Simulation summary

a-InGaZnO4 at a low density of 5.53 g/cm³, O atom (neighbours Zn at 1.83 Å (which has 3 O), Ga at 1.84 Å (4 O), In at 2.15 Å (6 O); 3.07 Å from the defect) at an O vacancy (charge +2; the missing O was bonded to 1 Ga and 3 Zn; nearest metals Ga at 2.3 Å, Zn at 2.6 Å, Zn at 3.1 Å, Zn at 3.5 Å and Ga at 3.6 Å) / HSE06 on r²SCAN geometries (remark: such values missed their lab check; a learned potential made the glass) / C_Q(¹⁷O) 3.93 MHz / electric field gradient asymmetry parameter 0.61
antiparallel bilayer of CdI2-type PbCl2 on InSe with its upper layer shifted 5/12 of the cell's long diagonal from AbbA AcB stacking, sites lettered from the bottom, anions in capitals, strained to a common lattice, AbbA BaC is at 1/3 / r²SCAN+rVV10 (remark: not checked against measurements) / relative stacking energy (AbbA BaC set to zero) 11.11 meV per unit cell / vdW gap d_vdW (atomic plane to atomic plane) 3.093 Å / electrostatic potential of the top vacuum region relative to the bottom one 47.9 mV